Formula & Space group & Functional & Magnetic moment per atom [μB/atom] \\
\hline
Pt2S3 (platinum sesquisulfide) & Pmmn, No. 59 & rev-vdW-DF2 & 0.0 \\